orthorhombic TiSi2 (titanium disilicide) (Cmcm, no. 63), I bound to the Si vacancy, most favorable of the nonequivalent Si sites, I surrounded by 4 Ti and 8 Si, counting the cost of creating the vacancy, chemical potentials of I from gaseous I2 and of Si from its elemental phase
functional: PBEsol on rescaled r2SCAN geometries
remark: not checked against measurements
E_sol (no ZPE): 3.85 eV
impurity solution energy after r2SCAN zero-point correction: 3.88 eV

W atom dissolved interstitially in amorphous LaAlO3, charge state 0, averaged over the lowest-energy site in each cell
functional: r2SCAN+rVV10 on r2SCAN geometries
remark: not checked against measurements; a learned potential made the glass
solution energy referenced to bulk W: 4.93 eV
insertion energy relative to an isolated W atom: -3.42 eV

cubic Ni3Si (trinickel silicide) (Pm-3m, no. 221), Rh_Si center
functional: optB86b-vdW on r2SCAN geometries
remark: not checked against measurements
heat of solution of rhodium (references: bulk Rh and bulk Si): 2.92 eV

an extra Be atom in fluorosilicate glass (SiOF) with 7% F, charge +2, Fermi level at mid-gap, mean over cells' lowest sites
functional: PBEsol on r2SCAN geometries
remark: not checked against measurements; the glass is a bond-switching model
solution energy referenced to bulk Be: 1.36 eV
insertion energy relative to an isolated Be atom: -2.63 eV

hexagonal NbSi2 (niobium disilicide) (P6_222, no. 180), Mn_Si center, rich limits from the elemental reference phases or the onset of spontaneous vacancy formation, neglecting secondary compound phases
functional: optB86b-vdW on r2SCAN geometries
remark: not checked against measurements
defect formation energy of dissolved Mn, Nb-rich chemical potentials, bulk Mn reference: 0.66 eV
defect formation energy of dissolved Mn, Si-rich chemical potentials, bulk Mn reference: 1.46 eV

hexagonal VSi2 (vanadium disilicide) (P6_222, no. 180), P bound to the Si vacancy, P coordination: 5 V + 9 Si, incl. E_f of the Si vacancy, μ_P from P2(g), μ_Si from elemental Si
functional: r2SCAN+rVV10 on rescaled r2SCAN geometries
remark: not checked against measurements
E_sol (no ZPE): -1.22 eV
impurity solution energy after r2SCAN zero-point correction: -1.19 eV

cubic Mo3Si (trimolybdenum silicide) (Pm-3n, no. 223), Ti_Si center, rich limits from the elemental reference phases or the onset of spontaneous vacancy formation, neglecting secondary compound phases
functional: r2SCAN meta-GGA
remark: not checked against measurements
defect formation energy of dissolved Ti, Mo-rich chemical potentials, bulk Ti reference: -0.07 eV
defect formation energy of dissolved Ti, Si-rich chemical potentials, bulk Ti reference: 1.25 eV

RhSi (Pnma), C trapped at a vacancy of Rh, C next to 4 Si and 1 Rh, host Si displaced off the lattice sites, including the vacancy's formation, C taken from diamond, removed Rh referred to the pure element
functional: RPBE on rescaled r2SCAN geometries
remark: not checked against measurements
E_sol (no ZPE): 4.15 eV

orthorhombic TiSi (titanium monosilicide) (Pnma, no. 62), K_Si center
functional: r2SCAN meta-GGA
remark: not checked against measurements
heat of solution of potassium (references: bulk K and bulk Si): 6.85 eV

hexagonal Pd2Si (palladium silicide) (P-62m, no. 189), Ni_Si center, most favorable crystallographically distinct site, rich conditions limited only by the pure elements or spontaneous vacancies, no other intermetallics or compounds included
functional: PBEsol on r2SCAN geometries
remark: not checked against measurements
defect formation energy of dissolved Ni, Pd-rich chemical potentials, bulk Ni reference: 0.26 eV
defect formation energy of dissolved Ni, Si-rich chemical potentials, bulk Ni reference: 2.55 eV

tetragonal Ru2Al3 (I4/mmm, no. 139), Ga_Al center, most stable of the symmetry-inequivalent sites
functional: r2SCAN meta-GGA
remark: not checked against measurements
heat of solution of gallium (references: bulk Ga and bulk Al): 0.62 eV

tetragonal Nb4N3 (I4/mmm, no. 139), Mn_Nb center, most stable of the symmetry-inequivalent sites
functional: r2SCAN meta-GGA
remark: not checked against measurements
heat of solution of manganese (references: bulk Mn and bulk Nb): 1.23 eV

cubic PtAl2 (platinum dialuminide) (Fm-3m, no. 225), K_Pt center, rich limits from the elemental reference phases or the onset of spontaneous vacancy formation, neglecting secondary compound phases
functional: PBEsol on r2SCAN geometries
remark: not checked against measurements
defect formation energy of dissolved K, Pt-rich chemical potentials, bulk K reference: 5.52 eV
defect formation energy of dissolved K, Al-rich chemical potentials, bulk K reference: 2.92 eV

Ta4N5 (I4/m), In on Ta's site
functional: RPBE on r2SCAN geometries
remark: not checked against measurements
heat of solution of indium (references: bulk In and bulk Ta): 4.55 eV

added nickel atom in densified amorphous SiO2, q = +2, midgap Fermi level, mean over the most stable site in each supercell
functional: r2SCAN+rVV10 on r2SCAN geometries
remark: not checked against measurements; the glass is a bond-switching model
solution energy referenced to bulk Ni: 3.46 eV
insertion energy relative to an isolated Ni atom: -1.38 eV

a-GeO2, one NH3 molecule, lowest-energy solute site in one amorphous cell, centred 2.54 Å from the nearest atom of the solute-free host, minimum solute–host separation r(H–O) = 1.79 Å
functional: r2SCAN+rVV10
remark: not checked against measurements; a learned potential made the glass
solution energy E_sol (gas-phase reference, negative = bound): -1.45 eV
solution-energy zero-point correction ΔE_ZPE: 0.16 eV

NbAl3 (I4/mmm), Ta on Nb's site, rich limits set by the pure elements or spontaneous vacancies, ignoring other compounds
functional: RPBE on r2SCAN geometries
remark: not checked against measurements
defect formation energy of dissolved Ta, Nb-rich chemical potentials, bulk Ta reference: 0.42 eV
defect formation energy of dissolved Ta, Al-rich chemical potentials, bulk Ta reference: -1.25 eV

tetragonal RuO2 (ruthenium(IV) oxide) (P4_2/mnm, no. 136), N_i center, lowest-energy site, kick-out configuration with N on the O site, N coordinated by 1 O, host O displaced from lattice sites, N from NH3 releasing H2
functional: r2SCAN+rVV10 on rescaled r2SCAN geometries
remark: not checked against measurements; run without spin, though r2SCAN would give the crystal moments
E_sol (no ZPE): 4.79 eV
impurity solution energy after r2SCAN zero-point correction: 4.39 eV